Computed values

At the DD-r2SCAN level, Li on Hf's site in monoclinic HfO2 (P21/c) (net spin 2 μB at charge +1 and 1 μB at charge 0) (remark: the same atoms are lower as another defect; such values missed their lab check) shows an E_em for electron capture at q = +1 (vertical, if radiative) of 3.91 eV.